According to HSE06 on r2SCAN geometries, an O atom (bonded to 1 In, 1 Ga and 1 Zn; 2.93 Å from the defect) at interstitial H (charge -1; as H on metal; nearest metals Ga at 1.6 Å, Zn at 3.0 Å, In at 3.0 Å, Zn at 3.1 Å and Ga at 3.2 Å) in a-InGaZnO4 obtained at a quenching rate of 270 K ps⁻¹ (remark: such values missed their lab check; a learned potential made the glass; usually not the lowest form at this charge; includes a lasting rearrangement of the glass) has a ¹⁷O NMR quadrupolar coupling parameter C_Q of 4.98 MHz.